DFT results

rhombohedral TiBaO3 (+2.4% (0001) biaxial strain) was studied in DFT-PBE, where its conduction-band effective mass equals 2.34 m_e. When unstrained TiBaO3 (P4mm) is measured, the electron mass is 6.5 m_e.